Simulation summary

According to HSE06 on r2SCAN geometries, Ta dopant replacing Si at the Frank partial bounding an intrinsic stacking fault in Si [Fd-3m] (Burgers vector 1/3⟨111⟩, line along ⟨110⟩, fault plane (111), core structure: 5/7 ring, with every atom fourfold, one defect per 15.4 Å of line) (remark: the same calculation in r2SCAN missed its lab check) has a defect–dislocation interaction energy at defect charge q = 0, with attraction counted as positive of 2.14 eV, a defect–dislocation interaction energy at defect charge q = +1, with attraction counted as positive of 2.21 eV and a defect–dislocation interaction energy at defect charge q = -1, with attraction counted as positive of 2.13 eV.
According to DFT-HSE06, oxygen vacancy near the SiO2/Si(111) interface (2.4 Å from interface 1 in a-SiO2, coordinated by 2 Si) (remark: one site in one model; shallow levels aren't counted) has a q for all E_F within the Si band gap of 0.00 e.
According to DFT-r2SCAN, vacancy-mediated migration of La in VN [P-6m2] (substitutional on the V site, paired with a V vacancy, chemical potentials limited by the elemental phases or spontaneous vacancy formation, competing compounds neglected) (remark: this method missed its lab check; a structure wasn't relaxed in its final electronic state; diffusion in real samples may be far faster) has an activation energy of diffusion with equilibrium vacancies, V-rich of 5.72 eV and an activation energy of diffusion with equilibrium vacancies, N-rich of 3.01 eV.
At the ωB97M-V/C-PCM//B3LYP-D4 with no outer waters level, the binding of C2O4²⁻ to [Pt(C2O4)(H2O)2] in water to give [Pt(C2O4)2]²⁻ and 2 H2O (ligand, in any protonation state: oxalate) (remark: the same calculation in ωB97M-V/SMD missed its lab check) shows a log10 of the stability constant at 25 °C of 25.5.
According to RPBE on r2SCAN geometries, substitutional Ga on the Al site (Ga_Al) in TiAlN2 [I41/amd] (alloy with ordered site occupancies) (remark: not checked against measurements) has a solution energy of Ga relative to bulk Ga and bulk Al of 2.66 eV.
At the DFT-HSE06 level, a vacancy–H defect pair (V_Y–H_i) in bixbyite Y2O3 (defect charge -1, S = 1/2, Y position (6 × O, d_avg = 2.28 Å), ~C1 point symmetry) (remark: this charge is never the stable one) shows a net spin magnetization summed over all H sites of 0.00 electrons, a net spin magnetization summed over all O sites of 1.03 electrons and a net spin magnetization summed over all Y sites of -0.03 electrons.
At the DFT-HSE06 level, interstitial H near the interface of SiO2 on Si0.5Ge0.5(001) strained to Si (1.1 Å into the amorphous SiO2 from interface 2, bonded to 2 Si at charge +1, bonded to 1 Si at charge -1) (remark: one site in one model; its rebonding leaves an atom further out short of a bond; its depth differs with its charge) shows a net spin magnetic moment in charge state -1 of 0.00 μ_B, a length of the shortest bond formed by the H atom, with Si, charge state -1 of 1.530 angstrom and an IAO charge of the H atom, charge state -1 of -0.18 e.
According to r2SCAN ΔSCF on r2SCAN+rVV10 geometries, a Ti atom (in Cl3Ti; bonded to 3 Cl, and to 2 O of the surface) of the adsorbed product of the step O-H* + TiCl4 → O-TiCl3* + HCl on hydroxylated m-ZrO2(-111) at a bridging OH coverage of 4.5 nm⁻² (θ = 0.75 nm⁻²) (remark: its lab check passed, but had no case like this; its calibration, in a metal, may not carry over; the product may have lower forms; less sure, as electrons probably drifted into a level that the hole pulls down; less sure for a transition metal in a compound) has an E_B(Ti 2p3/2) (adsorbate-free surface E_vac = 0, calibrated to one experimental line) of 462.10 eV.
According to DD-PBE0 on HSE06 geometries, substitutional Ba on the Hf site (Ba_Hf) in m-HfO2 (charge -1, spin 1/2, about C1 symmetry, nucleus: O with 1 O at 2.04 Å and 4 Hf at 2.12 to 2.75 Å, with the most spin) (remark: this charge is never the stable one) has an isotropic ¹⁷O hyperfine constant A_iso of -81.5 MHz, an anisotropic ¹⁷O hyperfine coupling constant b (A∥ = a + 2b) of -85.5 MHz, an oxygen-17 quadrupole coupling constant (QCC) of -7.44 MHz and a spin density integrated over the atom's Voronoi cell of 0.519 electrons.
According to RPBE, C diffusion in bulk bcc Ta (remark: the same calculation in r2SCAN missed its lab check) has a diffusion barrier of interstitial C of 1.52 eV.
At the DFT-PBEsol level, the band of the antisymmetric deformation of CH3 bonded to Si (6 modes per cell) at the reacting site before the step O-SiMe3* + AlMe3 → O-AlMe2* + SiMe4 (earlier: SiMe3(NMe2) binds at O-H and loses NMe2 as HNMe2) on α-cristobalite SiO2(101) with a single-silanol density of 4.9 nm⁻² (1.6 nm² per periodic cell) (remark: not checked against measurements; rough, from few k-points) shows an integrated IR absorption intensity per cell, summed over both in-plane polarisations of 6.3 km/mol.
According to DFT-r2SCAN, an In atom (with a share of the trapped electrons; neighbours O at 2.08, 2.25, 2.36 and 2.49 Å; nearest metal Zn at 2.76 Å; 1.8 Å from the defect) at an O vacancy with one H 4.4 Å away (charge -1; as H on metal; the missing O was bonded to 2 In and 2 Zn; the metals nearest to the vacant site are In at 1.8 Å, In at 2.0 Å, Zn at 2.2 Å, Zn at 3.2 Å and In at 3.5 Å) in amorphous In-Zn-O with In:Zn = 2:1 (remark: not checked against measurements; a learned potential made the glass; the structure isn't a minimum in HSE06; it may ionize in a larger cell; metals trap two of the electrons, and in HSE06 such forms are almost never as stable as charge +1; without the cell's charged background, about 0.2 eV higher per unit of positive charge; with the core hole its sign may differ) has an In 1s BE shift (initial state only) vs. mean In BE of the defect-free film of 0.46 eV and an initial-state In 1s core-level binding energy shift relative to the same atom in the defect-free structure of 0.54 eV.
According to HSE06 on r2SCAN geometries, an In atom (bonded to 6 O at 2.09 to 2.34 Å) in amorphous In2O3 (defect-free, quenched sample 6) (remark: such values missed their lab check, which had only other elements; a learned potential made the glass) has a nuclear quadrupole interaction constant C_Q(¹¹⁵In) of 172 MHz.
According to PBEsol on HSE06 geometries, substitutional vanadium on the Si site in beta-Si3N4 [P63/m] (charge 0, spin 1/2, about Cs symmetry, nucleus: N with 2 Si at 1.71 to 1.72 Å and 1 V at 1.84 Å, 1.84 Å from the atom with the most spin, mean of 3 alike) has an isotropic hyperfine parameter A_iso of ¹⁴N of -5.49 MHz, a ¹⁴N anisotropic hyperfine constant b (A∥ = a + 2b) of -1.24 MHz, a ¹⁴N NQCC of 0.75 MHz and a spin density integrated over the atom's Voronoi cell of -0.002 electrons.
According to HSE06 + transition-state theory with r2SCAN prefactors, H interstitial in amorphous SnO2 (mean across samples) (remark: a learned potential made the glass; the activation energy is too high, to judge by measurements on In-Ga-Zn oxides) has a log10 of the defect diffusion coefficient in cm²/s at 100 °C, with the Fermi level at the CBM and trapping at charge -1 of -18.6, a log10 of the defect diffusion coefficient in cm²/s at 200 °C, with the Fermi level at the CBM and trapping at charge -1 of -15.0, a log10 of the defect diffusion coefficient in cm²/s at 300 °C, with the Fermi level at the CBM and trapping at charge -1 of -12.7 and a log10 of the defect diffusion coefficient in cm²/s at 400 °C, with the Fermi level at the CBM and trapping at charge -1 of -11.1.
According to optB86b-vdW, a bilayer of α-In2Se3-type In2S3 (fourfold side down) on α-In2Se3-type In2S3 (fourfold side up) in AcBbA AbBcA stacking (in-plane lattice strained +4% along both axes, site letters run upward, cations lowercase and anions uppercase) (remark: not checked against measurements) has a stacking energy relative to AcBbA BcCaB of 118.86 meV per unit cell and a vertical separation between the closest atomic planes of neighboring layers of 3.740 angstrom.
According to LAK on r2SCAN geometries, a hydroxyl's O at interstitial H (charge +1) in amorphous In-Ga-Zn oxide (In:Ga:Zn = 3:1:2) (remark: such values missed their lab check; a learned potential made the glass; some sites aren't minima in HSE06; some sites include a lasting rearrangement of the glass) has a mean absolute value of C_Q(O-17) over the 6 sites bonded to 3 In of 5.69 MHz.
According to DD-r2SCAN, Au at a substitutional site (Au_Ge) in Ge-I (lowest-energy configuration for each charge state) (remark: the spin is unsure) has an isotropic elastic dipole in charge state 0 (positive for lattice expansion) of 2.1 eV.
According to harmonic transition-state theory on RPBE//rev-vdW-DF2, the reaction SiCl4* → SiCl3* + Cl* on Si-terminated tetragonal WSi2(112) precovered with 14.5 Si per nm² (1.24 nm² cell) (remark: the search may have missed a lower arrangement of the layer; the saddle is mainly another motion than the bond's breaking) has a log10 of the reactive sticking coefficient at 300 °C of -11.7.
At the optB88-vdW//rev-vdW-DF2 level, Si2H6* → SiH3SiH2* + H* on Cl-precovered Co/Si-terminated CoSi(100) (8.5 Cl/nm²) (slab cell with a surface area of 1.17 nm²) (remark: the same calculation in rev-vdW-DF2 missed its lab check on clean surfaces' barriers; the surface itself rearranges; the layer rearranges into a higher form than its reference, and a lower one may exist) shows a reverse activation energy relative to the separately adsorbed products of 0.32 eV.
According to DFT-HSE06, an Ag–vacancy defect pair (Ag_Zn–V_Zn) in zincite (ZnO) (charge 0, spin 1/2, about Cs symmetry, nucleus: Ag with 4 O at 1.89 to 2.29 Å, part of the defect, 4.58 Å from the atom with the most spin) (remark: transition-metal guests' couplings missed their lab check) has a Fermi contact term a for ¹⁰⁷Ag of -0.26 MHz and an axial component b of the ¹⁰⁷Ag hyperfine tensor (A_∥ = A_iso + 2b) of -0.05 MHz.
According to r2SCAN with HSE06 band edges, substitutional Ni on the Ga site (Ni_Ga) in Ga3AlP4 [P-43m] (alloy with ordered site occupancies) (remark: this method missed its lab check on levels) has a zero-phonon line for electron capture in charge state 0 of 1.41 eV, a reorganization energy for electron capture by the q = 0 defect of 0.19 eV, a mean phonon energy E_ph for capture of an electron by the 0 charge state of 32 meV, a S (Huang–Rhys, lower bound) for e⁻ capture at q = 0 of 5.9, a configuration-coordinate crossing-point barrier for electron capture by the 0 charge state of 1.98 eV and a free-to-bound emission linewidth at 300 K (electron capture in charge state 0) of 0.25 eV.
According to r2SCAN (VASP), Zr on Ag's site at the coherent twin boundary on (111) in Ag [Fm-3m] has a relaxation volume far from the fault of -0.2 Å³.
According to B3LYP-D4/C-PCM, the intermediate in the aqueous cleavage of the Si-N bond of Si(CH3)2(NH2)-NHSiH3 (a cluster model of SiCN) by F⁻ with NH4⁺ (3 further explicit waters, etchant at 1 mol/L, its parts already together, associative path; at this point: adduct) has a Si–N distance to the leaving group of 2.227 angstrom, a new Si–F bond length of 1.747 angstrom and an entering group–reaction centre–leaving group bond angle of 176 degrees.
According to PBEsol on HSE06 geometries, a Ti–vacancy defect pair (Ti_Mg–V_O) in periclase (MgO) (charge -1, spin 3/2, about C4v symmetry, nucleus: Mg with 5 O at 2.12 to 2.13 Å, 3.92 Å from the atom with the most spin) (remark: not a gapped ground state in this method; the isotropic part lacks core polarization) has an isotropic hyperfine constant a(²⁵Mg) of 3.87 MHz and an anisotropic ²⁵Mg hyperfine coupling constant b (A∥ = a + 2b) of 0.09 MHz.
According to DFT-r2SCAN, K on Zr's site in amorphous Zr41Si11N48 (mean over sites) (remark: a learned potential made the glass) has a Bader charge of K of 0.69 e, a K Bader volume of 15.6 Å³, a magnetic moment on K of 0 μ_B and a d_min(K–X), X = any neighbouring atom of 2.48 angstrom.
At the BEEF-vdW on rev-vdW-DF2 geometries level, an ordered monolayer of the phosphonic acid C7H9O3P (R-PO(OH)2 → RPO3H* + ½ H2, R = benzyl) on clean rhodium (111) surface (4.6 molecules per square nanometre, with 2 in the computational cell) (remark: this kind of calculation missed its lab check; such changes were mostly too negative) shows an overlayer-induced change in work function ΔW of -1.64 eV.
At the DFT-r2SCAN level, substitutional Ge on the Ru site in amorphous Ru50Zr50 (mean value over the sites sampled) (remark: this method missed its lab check; a learned potential made the glass; sites were chosen for an easy hop of the host's atom) shows an E_a(vacancy hop) − E_a(Ru self-hop), from barrier difference minus vacancy binding of 0.13 eV.
According to DFT-PBEsol, C_i diffusion in zircon (ZrSiO4) (path: the lowest for long-range travel along one line, charge -2) (remark: a rival form or path lies close; not checked against measurements) has a pressure derivative of the migration barrier, dE_m/dP of -8.7 Å³, a dE_m/dε for in-plane biaxial strain, (001) plane (ε > 0 in tension) of 260 meV/%, a lower limit over orientations of the slope of hopping barrier versus tensile strain, uniaxial loading along [100] of 61 meV/% and a maximum strain derivative of the migration barrier over orientations, uniaxial stress along [100] (tensile strain positive) of 185 meV/%.
At the DFT-HSE06 level, substitutional Cl on the O site in amorphous In-Ga-O (In:Ga = 1:2) (mean across sites) (remark: a learned potential made the glass; not checked against measurements; a lower hop is often missed; one hop doesn't show how mobile it is) shows a minimum hopping barrier E_b of Cl in charge state +1 of 1.97 eV.
According to ωB97M-V//r2SCAN+rVV10, the reaction H2 → H* + H* (dissociative adsorption) on bare monoclinic WO3(001) (in-plane supercell area 1.08 nm²) (remark: not checked against measurements) has a pre-reaction adsorption energy, negative when bound of -0.19 eV and a reaction energy relative to the separated reactants of 0.91 eV.
According to DFT-r2SCAN, an In atom (bonded to 5 O at 2.06 to 2.39 Å) in amorphous In-Ga-Zn oxide (In:Ga:Zn = 1:2:1) (defect-free, quenched sample 6) (remark: such values missed their lab check, which had only other elements; a learned potential made the glass) has a nuclear quadrupole interaction constant C_Q(¹¹⁵In) of -323 MHz and an asymmetry parameter η of the electric field gradient tensor of 0.18.